Calculated properties

[HSE06+D3] BiSeI (P21/m), isolated sheet, 3 layers thick: cleavage energy Ecl = 0.16 J/m^2
[GGA-PBEsol] InSbTe2, selenium dopant on a tellurium site (SeTe) (5-fold site) in a sheet, substituted fraction x = 1/16: work function = 4.01 eV
[PBEsol+U] BaGd2O4 (Fd-3m), neutral Ba interstitial, 28-atom cell (remark: doubtful): total magnetization of the cell = 56.66 Bohr magnetons, largest local magnetic moment (spin contribution) = 6.879 Bohr magnetons
[r2SCAN meta-GGA] Sc3Ru2Ni (P4/mmm): D(E) averaged from about 0.4 eV below to about 0.4 eV above EF = 0.507 states/eV per atom
[LAK] Cs2Te3 (Immm): calculated bandgap energy = 1.01 eV
[rMS-RPBEl] A15 Mo3Si (Pm-3n), Pd substituting for Si, 1 in 8 (remark: doubtful: it includes the strain energy of another functional's geometry): substitution energy = 1.22 eV
[rev-vdW-DF2] Na2SrO2 (11-20) surface (P-3m1), film 11.2 angstroms in thickness: calculated minimum direct band gap = 1.787 eV
[sX-LDA] Mg2Cd2S3Te (11-20) surface (P3m1), film 8.4 angstroms in thickness: calculated bandgap energy = 2.18 eV
[GGA-PBEsol] Cd2Zn3S3Se2 (100) surface (Imm2), film 4.0 angstroms in thickness: calculated bandgap energy = 2.21 eV
[HSE06 hybrid DFT] ordered HgSe0.2Te0.8 (Cm): calculated energy gap between occupied and unoccupied states = 0.063 eV
[rVV10] MoVSe4 (Pmma), chlorine dopant on a selenium site (Cl(Se)) (next to 1 Mo and 2 V), substituted fraction x = 1/16 (remark: doubtful: the cells may be in different spin or electronic states, so their differences needn't come from the stated change): D(E) averaged from about 0.4 eV below to about 0.4 eV above EF = 0.518 states/eV per atom, spin polarization near the Fermi level = -3.42 %
[r2SCAN meta-GGA] Rb2LiCdF6 (Fm-3m), neutral fluorine self-interstitial (F(i)), supercell of 40 atoms (remark: doubtful: the average over energy may be far from the value at the Fermi level itself, and can even change the other way): D(E) averaged from about 0.4 eV below to about 0.4 eV above EF = 0.437 states/eV per atom